Crystal & Space group & Case & Functional & Remark & Result & expt. \\
\hline
TaOsSi & P-62m & - & r2SCAN & - & density 14.98 g/cm³; energy above competing phases 29 meV/atom; cohesive energy 7.49 eV/atom; states at Fermi level 0.72 per eV per atom & - \\
La$_4$Ge$_2$Bi & I-42d & - & r²SCAN+rVV10 & - & elongation of the equilibrium shape 1.06; flatness of the equilibrium shape 1; share of the equilibrium shape on its main form of face 34 %; mean surface energy of the equilibrium shape 1.03 J/m²; formation energy of a 5 nm particle -0.778 eV per atom; sphericity of the equilibrium shape 0.98 & - \\
Mo$_4$Co$_2$C & Fd-3m & - & r2SCAN & - & density 9.60 g/cm³; energy above competing phases 47 meV/atom; cohesive energy 5.67 eV/atom; states at Fermi level 0.52 per eV per atom & - \\
Dy$_6$Co$_2$Sn & Immm & - & r²SCAN+rVV10 & 4f moments left out & magnetic moment 0.00 μB/atom & - \\
In$_2$Ga$_4$O$_9$ & C2/m & - & PBEsol & - & density 6.16 g/cm³; energy above competing phases 14 meV/atom & - \\
HfIn$_{31}$Sn$_{16}$S$_{16}$ & P2 & - & r²SCAN+rVV10 & - & formation energy -0.28 eV/atom & - \\
Li2BeSiO4 & Pc & - & DD-RSH-CAM & - & calculated excess of the least direct gap over the band gap by DD-RSH-CAM 0.30 eV & - \\
SrWN$_3$ & P2$_1$/c & - & HSE06 & - & formation energy -0.58 eV/atom & - \\
double perovskite Ba$_2$MgTeO$_6$ & - & - & r²SCAN+rVV10 & - & bulk modulus 131 GPa & - \\
Cd$_{31}$Be$_8$IrTe$_{40}$ & P1 & - & r²SCAN+rVV10 & - & bulk modulus 46 GPa & - \\
(001)-oriented fcc scandium surface & - & - & r2SCAN & - & work function 2.83 eV & Sc (P63/mmc): work function 3.6 eV \\
ordered Hf$_{0.5}$Zr$_{0.5}$Tc & Fm-3m & - & r2SCAN & - & density 11.12 g/cm³; energy above competing phases 0 meV/atom; cohesive energy 6.59 eV/atom; states at Fermi level 0.81 per eV per atom & - \\
Ba$_2$ZnO$_3$ & C2/c & - & HSE06 & - & calculated least direct gap 4.42 eV; calculated band gap with spin-orbit coupling 4.41 eV & - \\
(100)-oriented Ni$_4$AuAl$_3$ surface & P4/mmm & nonmagnetic calculation & r2SCAN & - & surface energy 1.83 J/m2 & - \\
MgGa2GeN4 & Pmn21 & - & r2SCAN & - & electronic permittivity by r2SCAN 5.04 & - \\
Cd$_{24}$ZnBe$_7$Se$_{32}$ & P-43m & - & r²SCAN+rVV10 & - & formation energy -0.74 eV/atom & - \\
LaRuSi$_3$ & I4mm & - & r²SCAN+rVV10 & - & elongation of the equilibrium shape 1.15; flatness of the equilibrium shape 1; share of the equilibrium shape on its main form of face 38 %; mean surface energy of the equilibrium shape 1.644 J/m²; formation energy of a 5 nm particle -0.511 eV per atom; sphericity of the equilibrium shape 0.96 & - \\
ZrZnIn & Cmmm & - & r²SCAN, with faces that a learned potential relaxed and DFT didn't & - & formation energy of a 5 nm particle, from slabs that a learned potential relaxed and DFT didn't -0.115 eV per atom & - \\
ScNi$_2$Ge$_3$ & I4/mmm & - & r2SCAN & - & formation energy -0.49 eV/atom & - \\
Ba$_2$Pd$_9$Sb$_3$ & C2/c & fluorine interstitial (F$_\text{i}$) & r2SCAN & - & binding energy of one added F atom 3.22 eV; volume that one added F atom takes up 10.9 Å³; change of the cell's net moment with one F atom added 0.00 μB & - \\
LuBi2O4I & P4/mmm & - & r2SCAN & - & shear modulus 43 GPa; Young's modulus 108 GPa & - \\
(213)-oriented Ta$_4$BeB$_3$ surface & Amm2 & - & r2SCAN & - & surface energy 3.71 J/m2 & - \\
CuAlSeS & Cc & neutral Cu vacancy & r2SCAN & - & change of the net moment by a vacancy 0.00 μB & - \\
Ca$_4$As$_3$ & Pbam & - & r²SCAN+rVV10 & - & density 3.58 g/cm³; energy above competing phases -11 meV/atom; cohesive energy 3.96 eV/atom & - \\
CrRuP & Pnma & - & HSE06 & - & calculated least direct gap 0.50 eV & - \\
Ag2CdGeSe2S2 & C2 & - & r²SCAN+rVV10 & - & formation energy -0.38 eV/atom & - \\
Ag2SnTe2S & Cc & (110) surface & r2SCAN & - & surface energy 0.25 J/m2 & - \\
(10-2)-oriented LiNd$_2$RuO$_6$ surface & P2$_1$/c & - & r2SCAN & - & surface energy 1.15 J/m2 & - \\
Ti$_2$TaC$_3$ & Pnma & - & r2SCAN & - & shear modulus 220 GPa; Young's modulus 527 GPa & - \\
(110)-oriented BaCrF$_5$ surface & P2$_1$2$_1$2$_1$ & - & HSE06, as a correction to r²SCAN+rVV10 & - & ionisation energy by HSE06 8.42 eV; electron affinity by HSE06 2.55 eV & - \\
La$_3$Ni$_3$Sn$_4$ & I-43d & - & r2SCAN & - & volume 23.5 Å³/atom & - \\
SnHgAg$_2$SeS$_3$ & P1, No. 1 & neutral V$_{\mathrm{Se}}$, Se-rich growth conditions & r²SCAN+rVV10 & - & formation energy 1.27 eV & - \\